Computed values

We ran HSE06-D3(BJ)//r²SCAN+rVV10 with a ωB97M-V cluster correction on the etch step (*O)SiF3 + CH3F(g) → *OCH3 + SiF4(g) (CH3F breaking the last Si-O back bond; once the site has reacted with 1 HF) on amorphous SiO2 with 4.1 F per nm² (at the Si that starts bonded to F at 1.56, F at 1.57, F at 1.57 and O at 1.61 Å, whose 1.61 Å bond breaks, 1.45 nm² cell) (remark: not checked against measurements; a better way to the gas may need less; one patch of a glass that a learned potential made; one site of one small amorphous model; the surface is metastable, as it has a lower form) and found that its desorption energy of the gas-phase product is 0.39 eV. We ran r²SCAN+rVV10 on the reaction N-H* + Hf(NEtMe)4 → N-Hf(NEtMe)3* + HNEtMe (first ligand exchange) on β-Si3N4(0001) with 6.0 NH2 and 6.0 NH per nm² (1.50 nm² cell) (remark: not checked against measurements; includes a rearrangement after desorption) and found that its desorption energy of the gaseous product is -0.09 eV. We ran ωB97M-V//r²SCAN+rVV10 with a CCSD(T) cluster correction on the etch step (*Si)2(*SiH)SiF + HF(g) + HF(g) → (*Si)2SiF2 + *SiH2 + HF(g) (HF breaking the Si-Si dimer bond, with a second HF as the proton's relay) on Si(100)-(2×1), with one H on each dimer atom (1.18 nm² cell) (remark: not checked against measurements; a better way to the gas may need less; other bonds change too; the product probably lies well above its usual form) and found that its product desorption energy is 0.24 eV. When the etch step (*Si)SiCl3 → *SiCl + SiCl2(g) (SiCl2 leaving; once the site has reacted with 2 Cl2) on Si0.5Ge0.5(100)-(2×1) with one Cl per dimer atom (1.22 nm² surface cell) is calculated with rev-vdW-DF2//r²SCAN+rVV10 (remark: r2SCAN+rVV10 missed its lab check on desorption; a better way to the gas may need less; includes the strain of a crowded layer; one random arrangement of the alloy), the product desorption energy is 0.30 eV. We ran rev-vdW-DF2//r²SCAN+rVV10 on the etch step *MoBr3 + *Br → MoBr4(g) (the Mo is an adatom, and takes Br from the terrace) on Mo(110) with 3.6 Br/nm² on the terrace (1.12 nm² surface cell) (remark: not checked against measurements; the open-shell product is less sure) and found that its product desorption energy is 6.13 eV.